Simulation summary

Compound	Space group	Case	Functional	Length of lattice vector c [Å]	Average of the 2 shortest interatomic distances from the doping site [Å]	Relative change in volume per atom [%]
ZrO2	P42/nmc, tetragonal	N atom occupying an O lattice site (N_O), doped with 12.5% nitrogen	PBE	5.233	2.161	1.728